Simulation summary

crystal, symmetry, functional, result
CaNiP₂Pd, No. 119, PBEsol, basal-plane resistivity scaling figure of merit (ρ0λ) 14.50 10⁻¹⁶ Ω m²; ρλ figure of merit for c-axis transport 9.371 10⁻¹⁶ Ω m²; Poisson's ratio (Hill) 0.297; longitudinal acoustic velocity (polycrystalline average) 5.977 km s⁻¹; polycrystalline transverse sound velocity 3.213 km s⁻¹; Debye temperature from elastic constants 432.1 K
NbTaTi, No. 107, PBEsol, basal-plane resistivity scaling figure of merit (ρ0λ) 4.377 10⁻¹⁶ Ω m²; ρλ figure of merit for c-axis transport 6.857 10⁻¹⁶ Ω m²